Simulation summary

We ran r2SCAN+rVV10 on N-covered RuAl(110) at a coverage of 8.0 N atoms/nm², starting from the clean surface (1.00 nm² cell) (remark: a rebuilt layer, which a real surface needn't reach; from a provisional projection; r2SCAN+rVV10's magnetism here may be an artefact) and found that its N-Al ICOHP (avg.), added N attached to 3 Al is -6.44 eV and its average N–Al ICOBI of added N atoms coordinated to 3 Al is 0.76.